DFT-HSE06 gives MgPbO3 (space group R-3, no. 148) a calculated band gap of 2.54 eV.